{"formula": "NbPtGe", "sg": "Pnma", "xc": "PBEsol", "electronic density of states near the Fermi level (within about 0.4 eV) [states/eV per atom]": 0.646, "Hill shear modulus [GPa]": 65.32, "Hill Young's modulus E_H [GPa]": 178.0, "ν_VRH": 0.362, "longitudinal wave velocity of the polycrystalline aggregate [km s⁻¹]": 4.885, "transverse sound velocity v_t of the polycrystalline aggregate [km s⁻¹]": 2.269}
{"formula": "Ca2PdAu", "sg": "Fm-3m", "case": "(110) surface, 10.0 Å film", "xc": "r²SCAN+SOC", "electronic density of states near the Fermi level (within about 0.2 eV) [states/eV per atom]": 0.436}
{"formula": "Rh2Ni3", "sg": "R-3m", "xc": "SevenNet-l3i5 (machine-learned potential)", "second-order elastic constant C44 [GPa]": 64.98, "ν_VRH": 0.342, "longitudinal wave velocity of the polycrystalline aggregate [km s⁻¹]": 5.622, "transverse sound velocity v_t of the polycrystalline aggregate [km s⁻¹]": 2.757, "Debye temperature Θ_D from the average sound velocity [K]": 398.2}
{"formula": "Lu2SnGeO7", "sg": "Imma", "xc": "PBEsol", "median of the optical transition energies [eV]": 8.851, "E_mix (ref. Lu2Sn2O7 and Lu2Ge2O7, both Fd-3m) [meV atom⁻¹]": 4.692, "direction-averaged hole mass m_h (harmonic mean) [m0]": 1.830}
{"formula": "CoPt3Ni2", "sg": "C2/m", "case": "(100) surface, 12.9 Å film", "xc": "rev-vdW-DF2", "electronic density of states near the Fermi level (within about 0.2 eV) [states/eV per atom]": 1.430, "spin polarization near E_F [%]": -62.02, "maximum spin magnetic moment on a single atom [Bohr magnetons]": 1.928}
{"formula": "Mn3Co3Si2", "sg": "R3m", "case": "(11-20) surface, 7.9 Å film", "xc": "HSE03", "calculated band gap [eV]": 0.0}
{"formula": "Hf3Se", "sg": "Cmcm", "case": "substitutional Nb impurity at the Hf site (NbHf) (15-fold site), 1 in 18", "xc": "HSE06", "remark": "doubtful: the cell isn't fully relaxed", "electronic density of states near the Fermi level (within about 0.4 eV) [states/eV per atom]": 0.495}
{"formula": "BaN3Cl", "sg": "P2_1/m", "case": "(010) surface, 6.7 Å film", "xc": "PBEsol+D3", "remark": "doubtful: it includes the strain energy of another functional's geometry", "γ_surf [J/m²]": 0.5}
{"formula": "Ir4Al2InSn3", "sg": "Pm", "xc": "r²SCAN+rVV10", "mean atomic volume [Å3/atom]": 18}
{"formula": "Cd4Zn4S7Se", "sg": "P3m1", "xc": "MS1", "calculated widest DOS gap near the Fermi level E_F [eV]": 1.703, "calculated HOMO-LUMO gap [eV]": 1.703}
{"formula": "Cu2AlBS4", "sg": "I-4", "case": "(100) surface, 7.6 Å film", "xc": "r²SCAN+rVV10", "calculated band gap [eV]": 1.4}
{"formula": "Mn2Fe4CoNi4Pd", "sg": "Pmm2", "xc": "HSE06", "remark": "doubtful: it includes the strain energy of another functional's geometry", "E_mix (ref. Mn2Fe4CoNi5 and Mn2Fe4CoPd5, both Pmm2) [meV atom⁻¹]": -14.03}
{"formula": "Ti2PtPd", "sg": "Cmmm", "case": "substitutional Cd impurity at the Pd site (CdPd), 1 in 8", "xc": "LDA", "electronic density of states near the Fermi level (within about 0.4 eV) [states/eV per atom]": 1.105}
{"formula": "LaNiIn", "sg": "P-62m", "case": "(10-10) surface, 19.2 Å film", "xc": "PBEsol", "electronic density of states near the Fermi level (within about 0.2 eV) [states/eV per atom]": 0.861}
{"formula": "GaAl3Sb4", "sg": "Pm", "case": "substitutional In impurity at the Ga site (InGa), 1 in 4", "xc": "r²SCAN+rVV10+SOC", "remark": "doubtful: it includes the strain energy of another functional's geometry", "energy of substitution [eV]": 0.0}
{"formula": "SrCaSb", "sg": "I4/mmm", "xc": "r2SCAN", "direction-averaged hole mass m_h (harmonic mean) [m0]": 1.499}
{"formula": "CaCoGa4", "sg": "Pmma", "xc": "HSE06", "electronic density of states near the Fermi level (within about 0.4 eV) [states/eV per atom]": 0.237}
{"formula": "Y2GeCl2", "sg": "R-3m", "xc": "vdW-DF", "remark": "doubtful: the gap is so narrow that the bands may be inverted", "direction-averaged hole mass m_h (harmonic mean) [m0]": 0.563}
{"formula": "LaYAsSb", "sg": "R3m", "case": "(11-20) surface, 8.6 Å film", "xc": "r²SCAN+SOC", "electron affinity χ [eV]": 3.6}
{"formula": "Cd6ZnSTe6", "sg": "P1", "case": "Al substituting for Cd (site 3 of 6), 1 in 12", "xc": "PET-OMat-S (machine-learned potential)", "energy of substitution [eV]": 0.3}
{"formula": "Cd2HgSSe2", "sg": "I-4m2", "case": "(100) surface, 8.5 Å film", "xc": "PBEsol", "electron affinity χ [eV]": 4.6}
{"formula": "A15 V3Co", "case": "substitutional Mn impurity at the vanadium site (Mn_V), 1 in 24", "xc": "GAM", "electronic density of states near the Fermi level (within about 0.4 eV) [states/eV per atom]": 1.113, "spin polarization near E_F [%]": 3.98, "total magnetic moment per cell [Bohr magnetons]": 2.698, "maximum spin magnetic moment on a single atom [Bohr magnetons]": 2.438}
{"formula": "CrNi5C2N2", "sg": "Cm", "xc": "PBEsol", "mean atomic volume [Å3/atom]": 9}
{"formula": "As2Se3", "sg": "Pnma", "xc": "DD-RSH-CAM", "calculated band gap [eV]": 1.2, "measured": "As2Se3 (amorphous): optical gap 1.8 eV (bulk glass)"}
{"formula": "Cu3InO6", "sg": "C2/m", "case": "Hg substituting for Cu (4-fold site), 1 in 9", "xc": "HSE06", "electronic density of states near the Fermi level (within about 0.4 eV) [states/eV per atom]": 0.073, "spin polarization near E_F [%]": -99.95, "total magnetic moment per cell [Bohr magnetons]": 11, "maximum spin magnetic moment on a single atom [Bohr magnetons]": 1.065}
{"formula": "SnSO5", "sg": "C2/c", "xc": "HSE06", "ΔE_f [eV atom⁻¹]": -1.5}
{"formula": "Nb11W", "sg": "Immm", "xc": "HSE06", "remark": "doubtful: it includes the strain energy of another functional's geometry", "ΔE_f [eV atom⁻¹]": 0.0}
{"formula": "Au14CuGe", "sg": "Amm2", "xc": "r2SCAN", "electronic density of states near the Fermi level (within about 0.4 eV) [states/eV per atom]": 0.307}
{"formula": "RhCo8", "sg": "I4/mmm", "case": "neutral Rh antisite on the Co site (RhCo) (next to 11 Co and 1 Rh), 27-atom cell", "xc": "PBEsol", "average outward displacement of the defect's nearest neighbors [Å]": 0.034, "max. displacement of host atoms [Å]": 0.043}
{"formula": "MgAl2O4", "sg": "Cmcm", "case": "Nb substituting for Mg, 1 in 10", "xc": "r²SCAN+D3(BJ)-ATM", "total magnetic moment per cell [Bohr magnetons]": 1, "maximum spin magnetic moment on a single atom [Bohr magnetons]": 0.593}
{"formula": "KBiTe2", "sg": "R-3m", "case": "(10-10) surface, 7.8 Å film", "xc": "LDA", "work function φ [eV]": 4.4}
{"formula": "Ti5Cu", "sg": "Cmmm", "case": "(100) surface, 4.0 Å film", "xc": "HSE06", "electronic density of states near the Fermi level (within about 0.2 eV) [states/eV per atom]": 0.715}